First-principles data

When Al1 Cu1 Pt2 (P4/mmm, no. 123) (+1.2% uniaxial strain along [001]) is calculated with MACE-MPA-0 (machine-learned potential), the V/N is 14.1 Å3/atom.
We ran DFT (PBEsol) on ordered K0.5Na0.5TaSe3 (P4/mmm, no. 123) and found that its frequency of the lowest Γ-point optical mode (negative values denote imaginary frequencies) is -36.90 cm^-1.
When Hg1 In1 (R-3m, no. 166) (+2.4% biaxial strain in the (0001) plane) is calculated with PET-OMAD-S (machine-learned potential), the elastic strain energy is 2.686 meV/atom and the mean in-plane normal stress in the tension-positive convention is 0.688 GPa.
When defect chalcopyrite CdGa2Te4 (I-4) (+0.75% uniaxial strain along [001]) is calculated with DFT (PBE), the elastic strain energy is 0.082 meV/atom and the uniaxial stress (tension positive) is 0.178 GPa.